Calculated properties

β-Si3N4 in P63/m, #176, Al-C pair (Al_Si–C_N), charge +1, spin 1/2, on the N site with 3 Si at a mean 1.73 Å, about C1 symmetry, nucleus: N with 2 Si at 1.71 Å and 1 Al at 1.79 Å, 3.07 Å from the atom with the most spin by PBEsol on HSE06 geometries → isotropic hyperfine parameter A_iso of ¹⁴N 8.62 MHz, ¹⁴N anisotropic hyperfine constant b (A∥ = a + 2b) 3.61 MHz, ¹⁴N nuclear quadrupole coupling constant -1.40 MHz, spin-up minus spin-down electron count in the atom's Voronoi cell 0.072 electrons
wurtzite GaN in P63mc, B on Ga's site next to interstitial N, charge +2, spin 1/2, about Cs symmetry, nucleus: N with 2 N at 1.39 Å and 1 B at 1.45 Å, part of the defect and with the most spin by HSE06 → isotropic hyperfine parameter A_iso of ¹⁴N 37.9 MHz, ¹⁴N anisotropic hyperfine constant b (A∥ = a + 2b) 33.5 MHz, ¹⁴N nuclear quadrupole coupling constant 4.02 MHz, EFG asymmetry (V_xx − V_yy)/V_zz 0.17, spin-up minus spin-down electron count in the atom's Voronoi cell 0.536 electrons, spin-up minus spin-down s occupation in the atom's PAW sphere 0.021 electrons
wurtzite AlN in P63mc, P on N's site, charge +1, spin 1/2, about C3v symmetry, nucleus: N with 4 Al at 1.88 to 1.91 Å, 3.15 Å from the atom with the most spin, mean of 3 alike by PBEsol on HSE06 geometries → isotropic hyperfine parameter A_iso of ¹⁴N 2.95 MHz, ¹⁴N anisotropic hyperfine constant b (A∥ = a + 2b) 2.53 MHz, ¹⁴N nuclear quadrupole coupling constant 0.19 MHz, spin-up minus spin-down electron count in the atom's Voronoi cell 0.049 electrons
sinoite (Si2N2O), N-vacancy pair (N_O–V_O), charge +2, spin 1/2, about Cs symmetry, nucleus: N with 2 Si at 1.68 Å, part of the defect and with the most spin by r2SCAN on HSE06 geometries (remark: in a test radical the isotropic part was over 25% off the all-electron value) → isotropic hyperfine parameter A_iso of ¹⁴N 48.1 MHz, ¹⁴N anisotropic hyperfine constant b (A∥ = a + 2b) 36.3 MHz